DFT results

At the ωB97X-D3(BJ) level, the transition state of the gas-phase oxygen transfer WCp2 + N2O → WOCp2 + N2 (triplet path) shows a magnitude of ν_imag of 373 cm-1, a length of the additional W-N bond between the two reactants of 2.49 Å, a Mayer bond order of the additional W–N bond between the two reactants of 0.34, a sum of Hirshfeld charges on the atoms of the first reactant of 0.38 e and a net spin population on the first reactant fragment of 1.07.
At the ωB97X-D3(BJ) level, the transition state of the gas-phase protolysis WCl2F3 + HF → WClF4 + HCl (doublet path) shows a magnitude of ν_imag of 649 cm-1, a sum of Hirshfeld charges on the atoms of the first reactant of 0.03 e and a net spin population on the first reactant fragment of 0.97.
According to ωB97X-D3(BJ), the transition state of the gas-phase protolysis TiCpCl2F + HF → TiCpClF2 + HCl (singlet path) has a magnitude of ν_imag of 418 cm-1 and a sum of Hirshfeld charges on the atoms of the first reactant of 0.07 e.
According to ωB97X-D3(BJ), the transition state of the gas-phase protolysis Ta(CH3O)3(NH2)2 + NH3 → Ta(CH3O)2(NH2)3 + CH3OH (singlet path) has a magnitude of ν_imag of 737 cm-1 and a sum of Hirshfeld charges on the atoms of the first reactant of 0.02 e.
According to ωB97X-D3(BJ), the transition state of the gas-phase protolysis SiH2I2 + H2O2 → SiHI2OOH + H2 (singlet path) has a magnitude of ν_imag of 1351 cm-1, a length of the additional Si-H bond between the two reactants of 1.90 Å, a Mayer bond order of the additional Si–H bond between the two reactants of 0.16 and a sum of Hirshfeld charges on the atoms of the first reactant of -0.07 e.
At the B3LYP-D4/C-PCM level, transition state 2 of the aqueous-phase InF2(H2O)-OIn(OH)2(H2O) + HCl reaction (In–O scission, cluster model of In2O3) (3 further explicit waters, etchant at 1 mol/L, its parts already together, a path on which the metal first binds the new group; at this point: In-O breaks) shows a magnitude of the imaginary frequency ν‡ of 68 cm-1.
At the ωB97X-D3(BJ) level, the transition state of the gas-phase protolysis AlH(CH3)2 + CH3CH(CH3)OH → AlH(CH3CH(CH3)O)(CH3) + CH4 (singlet path) shows a magnitude of ν_imag of 1319 cm-1, a length of the additional Al-H bond between the two reactants of 1.80 Å, a Mayer bond order of the additional Al–H bond between the two reactants of 0.14 and a sum of Hirshfeld charges on the atoms of the first reactant of -0.04 e.
At the ωB97X-D3(BJ) level, the transition state of the gas-phase oxygen transfer Rh(acac)(cod) + N2O → RhO(acac)(cod) + N2 (singlet path; acac: acetylacetonate, cod: 1,5-cyclooctadiene) (remark: spin-contaminated) shows a magnitude of ν_imag of 652 cm-1, a sum of Hirshfeld charges on the atoms of the first reactant of 0.39 e and an absolute value of the total spin population summed over the first reactant's atoms of 0.64.
According to ωB97X-D3(BJ), the TS of the protolysis SiH(CH3)3(g) + CH3CH2OH(g) → SiH(CH3)2(OCH2CH3)(g) + CH4(g) (singlet path) has a magnitude of ν_imag of 1029 cm-1 and a sum of Hirshfeld charges on the atoms of the first reactant of -0.14 e.
At the ωB97X-V level, the first-order saddle point on the gas-phase ligand-exchange pathway from WH2(O)Cl2 + SiH4 to WH3(O)Cl + SiH3Cl (singlet path) shows a magnitude of ν_imag of 293 cm-1, a length of the additional W-Si bond between the two reactants of 3.07 Å, a Mayer bond order of the additional W–Si bond between the two reactants of 0.22 and a sum of Hirshfeld charges on the atoms of the first reactant of -0.08 e.
According to ωB97X-D3(BJ), the transition state of the gas-phase ligand exchange SnCl4 + Ga(CH3)3 → Sn(CH3)Cl3 + Ga(CH3)2Cl (singlet path) has a magnitude of ν_imag of 88 cm-1 and a sum of Hirshfeld charges on the atoms of the first reactant of 0.02 e.
According to ωB97X-D3(BJ), the transition state of the gas-phase ligand exchange Rh(hfac)(CO)2 + SiH2I2 → RhI(CO)2 + SiH2IOC(CF3)(CHC(CF3)(O)) (singlet path; hfac: hexafluoroacetylacetonate) has a magnitude of ν_imag of 58 cm-1 and a sum of Hirshfeld charges on the atoms of the first reactant of 0.12 e.
At the ωB97X-V level, the transition state of the gas-phase reaction Mo(MeCp)(CO)2(NO) + Si(NH2)4 → Mo(NHSi(NH2)3)(CO)2(NO) + MeCpH (singlet path; second reactant: a molecular model of an amino group; surface modeled: silicon nitride; MeCpH: 1-methylcyclopentadiene) (remark: another of the model's groups binds in the highest saddle, which may lie too low) shows a magnitude of ν_imag of 1334 cm-1, a length of the additional Mo-N bond between the two reactants of 2.33 Å, a Mayer bond order of the additional Mo–N bond between the two reactants of 0.39 and a sum of Hirshfeld charges on the atoms of the first reactant of -0.11 e.
According to B3LYP-D4/C-PCM, the first transition state in the aqueous cleavage of the Al-O bond of AlF2(H2O)-OAl(OH)2(H2O) (a cluster model of Al2O3) by HF with H3O⁺ (3 further explicit waters, etchant at 1 mol/L, its parts already together, a path on which the metal first binds the new group; at this point: Al-F forms) has a magnitude of the imaginary frequency ν‡ of 105 cm-1.
According to ωB97X-D3(BJ), the transition state of the gas-phase abstraction Ir(acac)(cod) + CH3 → Ir(CH3C(O)CHC(CH2)O)(cod) + CH4 (doublet path; acac: acetylacetonate, cod: 1,5-cyclooctadiene) has a magnitude of ν_imag of 1648 cm-1, a sum of Hirshfeld charges on the atoms of the first reactant of -0.02 e and a net spin population on the first reactant fragment of 0.45.
According to ωB97X-D3(BJ), the first-order saddle point on the gas-phase ligand-exchange pathway from PtF6 + SiH2Cl2 to PtClF5 + SiH2ClF (triplet path, step 1 of 2) has a magnitude of ν_imag of 145 cm-1, a sum of Hirshfeld charges on the atoms of the first reactant of -0.31 e and a net spin population on the first reactant fragment of 1.00.
According to ωB97X-D3(BJ), the transition state of the gas-phase abstraction Al(C2H5)3 + F → Al(CH3CH)(C2H5)2 + HF (doublet path) has a magnitude of ν_imag of 175 cm-1, a length of the additional Al-F bond between the two reactants of 2.22 Å, a Mayer bond order of the additional Al–F bond between the two reactants of 0.25, a sum of Hirshfeld charges on the atoms of the first reactant of 0.07 e and a net spin population on the first reactant fragment of 0.99.
At the ωB97X-D3(BJ) level, the transition state of the gas-phase ligand exchange WH2Cp2 + SiH3N(CH3)2 → WH(N(CH3)2)Cp2 + SiH4 (singlet path) shows a magnitude of ν_imag of 508 cm-1, a length of the additional W-Si bond between the two reactants of 3.46 Å, a Mayer bond order of the additional W–Si bond between the two reactants of 0.19 and a sum of Hirshfeld charges on the atoms of the first reactant of 0.32 e.
According to ωB97X-D3(BJ), the transition state of the gas-phase protolysis ZrCl4 + HN(CH3)2 → Zr(N(CH3)2)Cl3 + HCl (singlet path) has a magnitude of ν_imag of 48 cm-1 and a sum of Hirshfeld charges on the atoms of the first reactant of -0.09 e.
At the ωB97X-D3(BJ) level, the transition state of the gas-phase oxidative addition Cu(hfac) + N2H4 → Cu(hfac)(NH2)2 (singlet path; hfac: hexafluoroacetylacetonate) (remark: spin-contaminated) shows a magnitude of ν_imag of 607 cm-1, a sum of Hirshfeld charges on the atoms of the first reactant of -0.01 e and an absolute value of the total spin population summed over the first reactant's atoms of 0.32.
According to ωB97X-D3(BJ), the transition state of the gas-phase ligand exchange Co(acac)2 + SiH2Cl2 → Co(acac)Cl + SiH2ClOC(CH3)(CHC(CH3)(O)) (quartet path; acac: acetylacetonate) has a magnitude of ν_imag of 69 cm-1, a sum of Hirshfeld charges on the atoms of the first reactant of 0.21 e and a net spin population on the first reactant fragment of 2.93.
At the ωB97X-D3(BJ) level, the first-order saddle point on the gas-phase ligand-exchange pathway from Ti(CH3)Cl3 + SiH2Cl2 to TiH(CH3)Cl2 + SiHCl3 (singlet path) shows a magnitude of ν_imag of 136 cm-1, a length of the additional Ti-Si bond between the two reactants of 3.29 Å, a Mayer bond order of the additional Ti–Si bond between the two reactants of 0.13 and a sum of Hirshfeld charges on the atoms of the first reactant of -0.03 e.
According to ωB97X-D3(BJ), the transition state of the gas-phase ligand exchange Nb((CH3)3CN)(N(CH3)2)3 + SiH2I2 → Nb((CH3)3CN)(N(CH3)2)2I + SiH2IN(CH3)2 (singlet path, step 2 of 2) has a magnitude of ν_imag of 67 cm-1 and a sum of Hirshfeld charges on the atoms of the first reactant of 0.20 e.
At the ωB97X-D3(BJ) level, the TS of the protolysis InCl3(g) + HBr(g) → InBrCl2(g) + HCl(g) (singlet path) shows a magnitude of ν_imag of 555 cm-1 and a sum of Hirshfeld charges on the atoms of the first reactant of -0.06 e.